| Crystal | System | Method | Remark | Result |
|---|---|---|---|---|
| pseudomorphic Si0.5Ge0.5 on Si(001) | Ge atom (bonded to 3 Si at 2.37 to 2.41 Å and 1 Ge at 2.44 Å; 3.8 Å from the defect's centre; 4.9 Å into the Si0.5Ge0.5 from the interface) at a Ge vacancy (charge -1; spin moment 1 μB; 2.1 Å into the Si0.5Ge0.5 from the interface) in a stack | PBEsol ΔSCF on HSE06 geometries | atoms' shifts narrowly missed their lab check; one small model of the interface; the mean of any spin-split line | core-level Ge 2p binding-energy shift (relative to the mean line inside the Si0.5Ge0.5 without the defect) -0.30 eV |
| zincblende SiGe | gold replacing silicon (Au(Si)), an ordered alloy, charge -1, atom: Ge with 3 Si at 2.35 to 2.39 Å and 1 Au at 2.44 Å, 2.4 Å from the defect | HSE06 ΔSCF on r2SCAN geometries | such values missed their lab check; the ground state's spin is unsure; one k-point can split like atoms by about 0.3 eV | core-level Ge 2p binding-energy shift (relative to the perfect crystal) -0.86 eV |